According to PET-OMat-S (machine-learned potential), the MgLa2O4 (110) surface [Cmce, #64] (12.5 Å film) has a surface energy of 1.10 J/m2.
According to HSE06 hybrid DFT, the Ta2W2C3Si (010) surface [C2/m, #12] (4.6 Å film) (remark: doubtful: it includes the strain energy of another functional's geometry) has a surface energy of 2.62 J/m2.
At the HSE06 hybrid DFT level, the (100) surface of Ga2AlSb3 [Cmc21] (6.5 Å film) shows a surface energy of 0.48 J/m2.
According to HISS+SOC, the delafossite copper gallium oxide (10-10) surface [R-3m, #166] (5.1 Å film) (remark: doubtful: it includes the strain energy of another functional's geometry) has a surface energy of 1.42 J/m2.
According to r2SCAN meta-GGA, the (100) surface of YPd2Si2 [I4/mmm] (6.1 Å film) has a surface energy of 1.69 J/m2.
According to BEEF-vdW, the (010) surface of InGaB2As4 [P1] (9.2 Å film) (remark: doubtful: it includes the strain energy of another functional's geometry) has a surface energy of 0.45 J/m2.
According to optPBE-vdW, the TaAu5 (110) surface [C2/m, #12] (11.1 Å film) (remark: doubtful: it includes the strain energy of another functional's geometry) has a surface energy of 1.22 J/m2.
At the HSE06 hybrid DFT level, the ordered In0.5Al0.5P0.75As0.25 (11-20) surface [P3m1, #156] (8.1 Å film) shows a surface energy of 0.65 J/m2.
According to r2SCAN+D4+SOC, the Cd2ZnS2Te (010) surface [Imm2, #44] (8.4 Å film) (remark: doubtful: it includes the strain energy of another functional's geometry) has a surface energy of 0.47 J/m2.
At the SCAN+rVV10 level, the (100) surface of NaIO3 [Pnma] (12.8 Å film) (remark: doubtful: it includes the strain energy of another functional's geometry) shows a surface energy of 0.46 J/m2.
At the HSE06 hybrid DFT level, the CsTiO6I (11-20) surface [P312, #149] (10.4 Å film) shows a surface energy of 0.50 J/m2.
At the r2SCAN meta-GGA level, the Ta2W4Mo (010) surface [Cm, #8] (6.7 Å film) shows a surface energy of 3.39 J/m2.
According to HSE06 hybrid DFT, the (010) surface of Ga2Al3PAs4 [Imm2] (8.0 Å film) has a surface energy of 0.78 J/m2.
According to HSE06 hybrid DFT, the Fe3Ni2 (100) surface [Pmna, #53] (6.0 Å film) (remark: doubtful: it includes the strain energy of another functional's geometry) has a surface energy of 2.02 J/m2.
At the r2SCAN meta-GGA level, the (110) surface of B2 TiRu [Pm-3m] (10.8 Å film) shows a surface energy of 2.80 J/m2.
At the HSE06 hybrid DFT level, the Sc3Au2Cu (110) surface [P4/mmm, #123] (7.0 Å film) (remark: doubtful: it includes the strain energy of another functional's geometry) shows a surface energy of 1.30 J/m2.
According to HSE06 hybrid DFT, the Au4In (100) surface [I4/m, #87] (9.9 Å film) (remark: doubtful: it includes the strain energy of another functional's geometry) has a surface energy of 0.90 J/m2.
At the DFT (PBEsol) level, the PdNi5 (11-20) surface [P-6m2, #187] (7.6 Å film) shows a surface energy of 2.22 J/m2.
At the DFT-LDA level, the cobalt diselenide (001) surface [Fd-3m, #227] (11.9 Å film) (remark: doubtful: it includes the strain energy of another functional's geometry) shows a surface energy of 0.56 J/m2.
According to r2SCAN meta-GGA, the (10-10) surface of Ti6PtGe2 [P-62m] (12.4 Å film) has a surface energy of 2.22 J/m2.
According to r2SCAN meta-GGA, the MgZn2S3 (010) surface [Imm2, #44] (11.6 Å film) has a surface energy of 0.54 J/m2.
According to MACE-MPA-0 (machine-learned potential), the (100) surface of Pd8Au3 [C2/m] (8.5 Å film) has a surface energy of 1.52 J/m2.
According to SevenNet-0 (machine-learned potential), the CaNi2P4 (100) surface [Fddd, #70] (5.1 Å film) has a surface energy of 0.50 J/m2.
At the MS1 level, the ordered TiIn0.8Al0.2 (101) surface [P4/mmm, #123] (11.6 Å film) (remark: doubtful: it includes the strain energy of another functional's geometry) shows a surface energy of 1.73 J/m2.
At the r2SCAN meta-GGA level, the V7Cr (100) surface [I4/mmm, #139] (4.2 Å film) shows a surface energy of 2.76 J/m2.
According to HSE06 hybrid DFT, the (100) surface of Pt2Au [I4/mmm] (7.0 Å film) (remark: doubtful: it includes the strain energy of another functional's geometry) has a surface energy of 1.56 J/m2.
According to GAM, the ScInO (10-11) surface [R-3m, #166] (11.8 Å film) (remark: doubtful: it includes the strain energy of another functional's geometry) has a surface energy of 0.80 J/m2.
According to WC, the YZrHCl (11-20) surface [R3m, #160] (7.0 Å film) (remark: doubtful: it includes the strain energy of another functional's geometry) has a surface energy of 0.75 J/m2.
According to HSE06 hybrid DFT, the CaNiAsN (100) surface [P4/nmm, #129] (3.7 Å film) (remark: doubtful: it includes the strain energy of another functional's geometry) has a surface energy of 0.97 J/m2.
At the r2SCAN meta-GGA level, the TaPt2 (001) surface [I4/mmm, #139] (4.2 Å film) shows a surface energy of 2.50 J/m2.
At the r2SCAN meta-GGA level, the CuZrP2 (100) surface [P4/nmm, #129] (7.1 Å film) shows a surface energy of 1.45 J/m2.
According to r2SCAN meta-GGA, the Mg4PdBi (001) surface [C2/c, #15] (7.9 Å film) has a surface energy of 0.83 J/m2.